Simulation summary

CdZn5STe5 in Cm by PBEsol -> K0 51 GPa
Al3GaS3Se3 in R3 by r2SCAN -> K0 91 GPa
V4Mo2N3 in C2 by PET-OMat-S (machine-learned potential) -> K0 270 GPa
Pt2CuAl in I4/mmm by HSE06 -> K0 210 GPa
Li2YLuSeS3 in Pm by PBEsol -> K0 51 GPa
CaAgSb in P63mc by PBEsol -> K0 58 GPa
MoPt3Al2 in P4/mmm by PET-OMat-S (machine-learned potential) -> K0 206 GPa
SrZn3Ag2 in P6/mmm by SevenNet-0 (machine-learned potential) -> K0 54 GPa
AlPS4 in I-4 by PET-OMAD-S+D3(BJ) (machine-learned potential) -> K0 29 GPa
Ta2W2Mo in I4mm by MACE-MPA-0 (machine-learned potential) -> K0 309 GPa
Y4P3Sb in Cmmm by PET-OMat-S (machine-learned potential) -> K0 75 GPa
ScSbO4 in Cmmm by PBEsol -> K0 184 GPa